Simulation summary

crystal; symmetry; method; result
rhombohedral Ba3Cr2O6; R-3c, No. 167; r²SCAN+U; "in-plane electron effective mass m*ab 5.2 m_0; conduction-band effective mass along c 2.1 m_0"
monoclinic Na2Cu2Zr3S8; C2/m, No. 12; r²SCAN shifted to the HSE06 gap; "n(589 nm) at 11° from the a axis 2.80; refractive index nb at 589 nm 3.10; refractive index (589 nm, 32° from c) 3.36"
monoclinic Cs7Ni4F15; P2_1/c, No. 14; r²SCAN+U; "Cs 5p orbital occupancy per atom 5.9; occupied Cs 5p band centre relative to the VBM -5.77 eV; Ni 3d orbital occupancy per atom 8.2; occupied Ni 3d band centre relative to the VBM -1.59 eV; F 2p orbital occupancy per atom 5.8; occupied F 2p band centre relative to the VBM -2.21 eV"
CsK2AlAs2; Ibam; r²SCAN+rVV10; "electric field gradient Vzz at As -8.70 ×10²¹ V/m²; As quadrupolar asymmetry parameter ηQ 0.54; absolute value of the nuclear quadrupole coupling constant of arsenic 65.4 MHz; highest pure quadrupole resonance frequency of arsenic 34.3 MHz"